First-principles data

NbPd<sub>9</sub>Ga<sub>2</sub> (P4/mmm) by DFT-r2SCAN → magnitude of e²qQ/h at the Ga site 1.53 MHz, Ga NQR frequency ν<sub>NQR</sub> (highest line) 0.764 MHz
Sc<sub>4</sub>MgPd<sub>2</sub>Zn (R-3m) by DFT-r2SCAN → imaginary part of the interband dielectric function at 0.5 eV 107, imaginary part of the interband dielectric function at 0.75 eV 39, imaginary part of the interband dielectric function at 1 eV 16, imaginary part of the interband dielectric function at 1.25 eV 11, imaginary part of the interband dielectric function at 1.5 eV 10, imaginary part of the interband dielectric function at 2 eV 6.7